low-density amorphous InGaZnO$_4$ (5.24 g/cm³), In atom (bonded to 5 O; 2.57 Å from the defect) at interstitial H (charge +1; as a hydroxyl; nearest metals Ga at 2.4 Å, In at 2.6 Å, Zn at 3.2 Å, Zn at 3.4 Å and Ga at 3.8 Å) by DFT (r2SCAN) (remark: such values missed their lab check, which had only other elements; a learned potential made the glass; the structure isn't a minimum in HSE06) -> C_Q (e²qQ/h) of ¹¹⁵In 94 MHz, electric field gradient asymmetry parameter 0.38